Formula  Case  Method  Remark  Result
a-InGaZnO (In:Ga:Zn = 1:3:2)  Ga atom (bonded to 4 O; 3.70 Å from the defect) at an O vacancy holding one H (charge +1; as H on metal; the missing O was bonded to 2 In, 1 Ga and 1 Zn; nearest metals In at 2.1 Å, In at 2.2 Å, Ga at 2.2 Å, Zn at 2.6 Å and Zn at 3.6 Å)  r2SCAN  such values missed their lab check; a learned potential made the glass  quadrupole coupling C_Q of ⁷¹Ga 9.7 MHz; field-gradient asymmetry η 0.21
InGaZnO4 in the amorphous state  Ga atom (neighbours O at 1.90, 1.94, 1.98 and 1.98 Å; H at 1.61 Å; nearest metal In at 2.97 Å; 1.61 Å from the defect) at an O vacancy holding one H (charge -1; as H on metal; the missing O was bonded to 2 In, 1 Ga and 1 Zn; nearest metals In at 2.1 Å, Ga at 2.1 Å, Zn at 2.2 Å, In at 2.3 Å and Zn at 3.3 Å)  LAK on r2SCAN geometries  such values missed their lab check; a learned potential made the glass; it may ionize in a larger cell; metals trap two of the electrons, and in HSE06 such forms are almost never as stable as charge +1  quadrupole coupling C_Q of ⁷¹Ga 14.0 MHz; field-gradient asymmetry η 0.72
Ga2O3 in the amorphous state  Ga atom (bonded to 4 O; 3.80 Å from the defect) at interstitial H (charge +1; as a hydroxyl; nearest metals Ga at 2.3 Å, Ga at 2.3 Å, Ga at 2.8 Å, Ga at 2.8 Å and Ga at 3.2 Å)  r2SCAN  such values missed their lab check; a learned potential made the glass  quadrupole coupling C_Q of ⁷¹Ga 19.9 MHz; field-gradient asymmetry η 0.88
amorphous Ga-Zn oxide (Ga:Zn = 1:2)  Ga atom (bonded to 4 O; 2.87 Å from the defect) at interstitial H (charge -1; as H on metal; nearest metals Ga at 1.6 Å, Zn at 1.8 Å, Zn at 2.8 Å, Ga at 2.9 Å and Ga at 2.9 Å)  LAK on r2SCAN geometries  such values missed their lab check; a learned potential made the glass; usually not the lowest form at this charge  quadrupole coupling C_Q of ⁷¹Ga 19.6 MHz
a-InGaZnO (In:Ga:Zn = 2:1:1)  Ga atom (bonded to 4 O; 3.71 Å from the defect) at an O vacancy (charge 0; the missing O was bonded to 3 In and 1 Zn; nearest metals Zn at 1.8 Å, In at 1.9 Å, In at 2.1 Å, In at 2.2 Å and In at 3.6 Å)  r2SCAN  such values missed their lab check; a learned potential made the glass; includes a lasting rearrangement of the glass  quadrupole coupling C_Q of ⁷¹Ga -10.9 MHz; field-gradient asymmetry η 0.89
a-InGaZnO (In:Ga:Zn = 2:2:1)  Ga atom (bonded to 5 O; to 4 O without the defect; 3.98 Å from the defect) at interstitial H (charge -1; as H on metal; nearest metals Zn at 1.6 Å, In at 2.0 Å, In at 3.3 Å, Ga at 3.4 Å and In at 3.6 Å)  HSE06 on r2SCAN geometries  such values missed their lab check; a learned potential made the glass; usually not the lowest form at this charge; includes a lasting rearrangement of the glass  quadrupole coupling C_Q of ⁷¹Ga 8.5 MHz
amorphous In-Ga-Zn oxide (In:Ga:Zn = 2:1:2)  Ga atom (bonded to 4 O at 1.82 to 1.88 Å), defect-free, quenched sample 4  r2SCAN  such values missed their lab check; a learned potential made the glass; the sign means little, as η is near 1  quadrupole coupling C_Q of ⁷¹Ga -12.4 MHz; field-gradient asymmetry η 0.95
a-InGaZnO (In:Ga:Zn = 1:4:1)  Ga atom (bonded to 5 O; 3.14 Å from the defect) at an O vacancy holding two H (charge 0; as two H on metals; the missing O was bonded to 3 Ga; nearest metals Ga at 1.8 Å, Ga at 2.0 Å, Ga at 2.4 Å, Ga at 2.8 Å and Zn at 3.2 Å)  HSE06 on r2SCAN geometries  such values missed their lab check; a learned potential made the glass  quadrupole coupling C_Q of ⁷¹Ga 5.6 MHz